Calculated properties

rVV10 predicts that Mg2CdHgSe4 (Pm) has a calculated band gap of 0.8 eV.
r²SCAN predicts that SrPdPt2O6 (Cmmm) ((100) biaxial strain, ε∥ = +4.5%, ε⊥ = 0) has a calculated band gap of 0.0 eV.